First-principles data

cobalt monoboride (space group Pnma) was studied in DFT (r2SCAN) (remark: doubtful: the average over energy may be far from the value at the Fermi level itself, and can even change the other way), where its electronic DOS in a window of about ±0.4 eV centered on the Fermi energy equals 0.351 states/eV per atom.
Nb3TaTiMo2 (space group R3m) (1 + 1 superlattice) was studied in r²SCAN+D3(BJ), where its electronic DOS in a window of about ±0.4 eV centered on the Fermi energy equals 1.019 states/eV per atom.
AuRhSr₄ (space group P4/mmm) (1 + 1 superlattice) was studied in MS-B86bl, where its electronic DOS in a window of about ±0.4 eV centered on the Fermi energy equals 0.408 states/eV per atom.
SnNi₆Sb (space group Fm-3m) (1 + 1 superlattice) was studied in DFT (LDA), where its electronic DOS in a window of about ±0.4 eV centered on the Fermi energy equals 0.634 states/eV per atom.